r²SCAN+rVV10 run on Cd3HgMn2Te6 (P3m1) (remark: not the ground state) finished: hole mass (harmonic mean over directions) = 0.198 m_e, largest spin moment on one atom = 4.571 μB